- alpha-cristobalite SiO$_2$ (101) surface, single silanol coverage 4.9 /nm², reaction O-Sb(OEt)2* + H2S → O-Sb(OEt)(SH)* + EtOH (co-reactant's ligand exchange; following O-H* + Sb(OEt)3 → O-Sb(OEt)2* + EtOH; the grafted Sb is bonded to one O of the surface), 1.63 nm² cell: HSE06-D3(BJ)//r²SCAN+rVV10 (remark: not checked against measurements) adsorption energy of the reactant before it reacts (negative values mean binding) -0.47 eV, reaction energy from separated reactants to separated products -0.07 eV, ΔE$_{rxn}$ from the separated reactants to the adsorbed products, prior to desorption -0.11 eV, energy of desorption of the gaseous product 0.05 eV